First-principles data

| Formula | Symmetry | System | Theory | Remark | γ_surf [J/m^2] | experiment |
|---|---|---|---|---|---|---|
| ilmenite MgSnO₃ | - | (0001) surface plane, 9.5 Å film | BLYP+D3(BJ) | doubtful: it includes the strain energy of another functional's geometry | 1.60 | - |
| TaMoCo₂ | Pmmm | (110) surface plane, 4.3 Å film | PBEsol | - | 2.66 | - |
| KYF₄ | R-3m | (11-20) surface plane, 8.1 Å film | PBE | - | 0.34 | - |
| WN | P63mc | (10-10) surface, 10.0 Å film | AM05 | doubtful: it includes the strain energy of another functional's geometry | 1.44 | - |
| Cs2O | R-3m | (11-20) surface, 4.3 Å film | LDA | doubtful: it includes the strain energy of another functional's geometry | 0.16 | - |
| Sc2Pt | Pnma | (001) surface, 12.4 Å film | PET-MAD-S 1.6 (machine-learned potential) | - | 1.41 | - |
| Hf4ZnSn | C2/m | (010) surface, 7.3 Å film | PBE | doubtful: it includes the strain energy of another functional's geometry | 1.75 | - |
| θ-TaN | P-6m2 | (11-20) surface plane, 4.4 Å film | PET-OMat-S (machine-learned potential) | - | 2.60 | - |
| ordered Zr₀.₅Ti₀.₅Si₂ | Pmmn | (010) surface plane, 5.4 Å film | PET-MAD-S 1.6 (machine-learned potential) | - | 1.83 | - |
| InBi | F-43m | (110) surface plane, 19.3 Å film | PET-OMat-S (machine-learned potential) | - | 0.24 | - |
| InGaAlAs3 | P3m1 | (11-20) surface, 6.2 Å film | MACE-MPA-0+D3(BJ) (machine-learned potential) | - | 0.76 | - |
| cubic CsO₄Cl | - | (001) surface plane, 4.0 Å film | LDA | doubtful: it includes the strain energy of another functional's geometry | 0.12 | - |
| B11 TiAg | P4/nmm | (100) surface plane, 10.1 Å film | EAM (force field) | - | 1.30 | - |
| InAlS₃ | R3c | (11-20) surface plane, 12.6 Å film | PBE | doubtful: it includes the strain energy of another functional's geometry | 0.48 | - |
| zinc-blende TaC | - | (110) surface plane, 10.1 Å film | PBEsol | doubtful: it includes the strain energy of another functional's geometry | 2.60 | TaC (phase not stated): mean surface energy 1.29 J/m² (1373 K) |
| tetragonal PtS | - | (101) surface plane, 6.0 Å film | PBEsol | - | 0.86 | - |
| MgPtO2 | R-3m | (11-20) surface, 5.9 Å film | PBE | - | 0.92 | - |
| ordered In₀.₆Ga₀.₂Al₀.₂P | Imm2 | (010) surface plane, 6.0 Å film | PBEsol | - | 0.82 | - |
| AlYO₃ | P3m1 | (11-20) surface plane, 6.6 Å film | MACE-MPA-0+D3(BJ) (machine-learned potential) | - | 0.68 | - |
| PbCdSe₂ | R-3m | (11-20) surface plane, 4.2 Å film | PET-OMAD-S (machine-learned potential) | - | 0.23 | - |
| ordered W₀.₅Mo₀.₅N | Imm2 | (100) surface plane, 5.7 Å film | PBEsol | - | 2.16 | - |
| MoPt2-type VPt2 | Immm | (010) surface, 9.5 Å film | PBE | - | 2.65 | - |
| Zr₃RuW₂Si₃ | Amm2 | (010) surface plane, 18.3 Å film | PBE | - | 2.60 | - |
| Ni2Si | Pnma | (010) surface, 3.7 Å film | PET-OMat-S (machine-learned potential) | - | 1.92 | - |